crystal  symmetry  method  electron band mass [m0]
CsCuAl2Br8  P-3  r2SCAN+rVV10  0.37
PtSe  P42/mmc  DFT (r2SCAN)  0.65
RaPtO3  P63mc  DFT (r2SCAN)  1.60
IrSbSe4  C2/m  r2SCAN+rVV10  0.68
Sr3FeMoO7  I4mm  r2SCAN+U  7.70
SnP4O12  C2/c  DFT (r2SCAN)  0.68
BaHg2ZnF8  P2/m  DFT (r2SCAN)  0.51
CsAgScCl6  C2  r2SCAN+rVV10  8.10
Pb2HgO2Cl2  C2/m  r2SCAN+rVV10  0.53
C10H16N6NiO6  P21/c  r2SCAN+rVV10  6.90
Ba2CuF6  Cmce  DFT (r2SCAN)  13.00
CsK5F6  C2/m  DFT (r2SCAN)  0.52
Mg2Ge3O8  C2/m  DFT (r2SCAN)  0.35
Sr5La3Mn4W4O24  P1  r2SCAN+U  1.70
K2Ru(OH)6  P-1  DFT (r2SCAN)  10.00
C14H14FeO7  P21  r2SCAN+rVV10  13.00
RaSbO2I  Cmcm  r2SCAN+rVV10  0.73
RbKCdBr4  P21/m  r2SCAN+rVV10  0.44
CaOs2O6  P-31m  DFT (r2SCAN)  3.70
Ho2O3  Ia-3  DFT (r2SCAN)  0.50
KNpO2(CO3)  P63/mmc  DFT (r2SCAN)  45.00
RbNaOs2O8  C2/m  DFT (r2SCAN)  8.40
Cs2RbTlBi2  Ibam  r2SCAN+rVV10  0.13
Ba2MgBi2  Cmc21  r2SCAN+rVV10  0.21
Ra2AmSnO6  Fm-3m  DFT (r2SCAN)  1.40
CsMnCl3·2H2O  Pcca  r2SCAN+U  0.46
CsSnBrF2  Cm  r2SCAN+rVV10  0.68
Na5GeAs3  P21/c  DFT (r2SCAN)  0.87
C6H11N2O4P  P-1  r2SCAN+rVV10  6.70
Mg2AlVO6  R3  DFT (r2SCAN)  6.60
tetradymite (Bi14Te13S8)  -  r2SCAN+rVV10  0.16
CuTa2O6  Pmmm  DFT (r2SCAN)  1.80